crystal	symmetry	theory	result
Mg4In2Ga5	P2/m	r²SCAN	interband ε2 (0.5 eV) 213; interband ε2 (0.75 eV) 123; interband ε2 (1 eV) 76; interband ε2 (1.25 eV) 46; interband ε2 (1.5 eV) 32; interband ε2 (2 eV) 16
monoclinic La5Rh2Ga5	C2/m, no. 12	r²SCAN	interband ε2 (3 eV) 12; interband ε2 (5 eV) 7.1
Sc3Pd2Al3Si	P-62m	r²SCAN	interband ε2 (3 eV) 12; interband ε2 (5 eV) 8.9
monoclinic Ba2MgIn3	Cm, no. 8	r²SCAN	interband ε2 (0.5 eV) 27; interband ε2 (0.75 eV) 17; interband ε2 (1 eV) 20; interband ε2 (1.25 eV) 23; interband ε2 (1.5 eV) 28; interband ε2 (2 eV) 23
tetragonal Ba2Ta5O9	P4/mmm, no. 123	r²SCAN	interband ε2 (0.5 eV) 0.73; interband ε2 (0.75 eV) 4.9; interband ε2 (1 eV) 11; interband ε2 (1.25 eV) 9.8; interband ε2 (1.5 eV) 8.1; interband ε2 (2 eV) 5.9
Mo2CoB2	Immm	r²SCAN	interband ε2 (3 eV) 21; interband ε2 (5 eV) 13
hexagonal TiCuGa	P-6m2, no. 187	r²SCAN	interband ε2 (0.5 eV) 19; interband ε2 (0.75 eV) 41; interband ε2 (1 eV) 37; interband ε2 (1.25 eV) 23; interband ε2 (1.5 eV) 25; interband ε2 (2 eV) 17
Mo2GaB	P63/mmc	r²SCAN	interband ε2 (0.5 eV) 7.5; interband ε2 (0.75 eV) 14; interband ε2 (1 eV) 20; interband ε2 (1.25 eV) 20; interband ε2 (1.5 eV) 28; interband ε2 (2 eV) 14
cubic Ti2WCu	Fm-3m, no. 225	r²SCAN	interband ε2 (3 eV) 23; interband ε2 (5 eV) 12
tetragonal BaPdSn2Ge	I4mm, no. 107	r²SCAN	interband ε2 (0.5 eV) 67; interband ε2 (0.75 eV) 44; interband ε2 (1 eV) 30; interband ε2 (1.25 eV) 14; interband ε2 (1.5 eV) 15; interband ε2 (2 eV) 23
CaV2Al20	Fd-3m	r²SCAN	interband ε2 (0.5 eV) 107; interband ε2 (0.75 eV) 111; interband ε2 (1 eV) 102; interband ε2 (1.25 eV) 63; interband ε2 (1.5 eV) 49; interband ε2 (2 eV) 32
ScRhAl	Pnma	r²SCAN	interband ε2 (0.5 eV) 68; interband ε2 (0.75 eV) 49; interband ε2 (1 eV) 41; interband ε2 (1.25 eV) 32; interband ε2 (1.5 eV) 23; interband ε2 (2 eV) 18
orthorhombic Ni2IrSi	Fmmm, no. 69	r²SCAN	interband ε2 (0.5 eV) 61; interband ε2 (0.75 eV) 49; interband ε2 (1 eV) 47; interband ε2 (1.25 eV) 39; interband ε2 (1.5 eV) 33; interband ε2 (2 eV) 26
tetragonal Zr2TaMo	P4mm, no. 99	r²SCAN	interband ε2 (3 eV) 18; interband ε2 (5 eV) 14
tetragonal UGeSe	I4/mmm, no. 139	r²SCAN	interband ε2 (3 eV) 9.0; interband ε2 (5 eV) 12
tetragonal RuPd8	I4/mmm, no. 139	r²SCAN	interband ε2 (3 eV) 11; interband ε2 (5 eV) 4.9
hexagonal Zr3Pt2In3	P-62m, no. 189	r²SCAN	interband ε2 (3 eV) 14; interband ε2 (5 eV) 10
monoclinic Sr2Mg3Ga2	C2/m, no. 12	r²SCAN	interband ε2 (0.5 eV) 62; interband ε2 (0.75 eV) 38; interband ε2 (1 eV) 35; interband ε2 (1.25 eV) 29; interband ε2 (1.5 eV) 22; interband ε2 (2 eV) 12
orthorhombic La3Rh4As4	Immm, no. 71	r²SCAN	interband ε2 (0.5 eV) 34; interband ε2 (0.75 eV) 24; interband ε2 (1 eV) 22; interband ε2 (1.25 eV) 18; interband ε2 (1.5 eV) 17; interband ε2 (2 eV) 18
orthorhombic La3Ag3In8	Immm, no. 71	r²SCAN	interband ε2 (0.5 eV) 50; interband ε2 (0.75 eV) 47; interband ε2 (1 eV) 47; interband ε2 (1.25 eV) 42; interband ε2 (1.5 eV) 39; interband ε2 (2 eV) 25
cubic HfRhIrAl	F-43m, no. 216	r²SCAN	interband ε2 (0.5 eV) 34; interband ε2 (0.75 eV) 26; interband ε2 (1 eV) 19; interband ε2 (1.25 eV) 10; interband ε2 (1.5 eV) 11; interband ε2 (2 eV) 19
rhombohedral Ba2Sr2Mg3	R-3m, no. 166	r²SCAN	interband ε2 (0.5 eV) 99; interband ε2 (0.75 eV) 42; interband ε2 (1 eV) 19; interband ε2 (1.25 eV) 12; interband ε2 (1.5 eV) 9.4; interband ε2 (2 eV) 8.4
Sc4Te5S	C2/m	r²SCAN+rVV10	interband ε2 (3 eV) 7.7; interband ε2 (5 eV) 6.5
La3Ag7Si4	C2/m	r²SCAN	interband ε2 (3 eV) 12; interband ε2 (5 eV) 7.4
cubic CuAuBe4	F-43m, no. 216	r²SCAN	interband ε2 (0.5 eV) 32; interband ε2 (0.75 eV) 26; interband ε2 (1 eV) 26; interband ε2 (1.25 eV) 17; interband ε2 (1.5 eV) 16; interband ε2 (2 eV) 14
orthorhombic CaZn3Ga2	Immm, no. 71	r²SCAN	interband ε2 (3 eV) 15; interband ε2 (5 eV) 4.8
orthorhombic Ca3Mg4Ag4	Immm, no. 71	r²SCAN	interband ε2 (3 eV) 3.2; interband ε2 (5 eV) 2.8
orthorhombic NbPdZn	Cmcm, no. 63	r²SCAN	interband ε2 (3 eV) 12; interband ε2 (5 eV) 8.2
tetragonal MoRh2Zn	P4/mmm, no. 123	r²SCAN	interband ε2 (3 eV) 20; interband ε2 (5 eV) 8.1
hexagonal Sr3InO	P63/mmc, no. 194	r²SCAN+rVV10	interband ε2 (3 eV) 4.4; interband ε2 (5 eV) 4.2
orthorhombic SrMgAu2Ge	Imm2, no. 44	r²SCAN	interband ε2 (0.5 eV) 60; interband ε2 (0.75 eV) 24; interband ε2 (1 eV) 11; interband ε2 (1.25 eV) 11; interband ε2 (1.5 eV) 15; interband ε2 (2 eV) 13
trigonal La3YAl8	P3m1, no. 156	r²SCAN	interband ε2 (0.5 eV) 80; interband ε2 (0.75 eV) 48; interband ε2 (1 eV) 40; interband ε2 (1.25 eV) 33; interband ε2 (1.5 eV) 31; interband ε2 (2 eV) 30